Computed values

antimony selenoiodide (Pnma, no. 62) / AMSET (on r2SCAN's bands) / photodiode electron mobility μn: 34.8 cm²/(V s) / hole drift mobility in the photodiode: 6.3 cm²/(V s)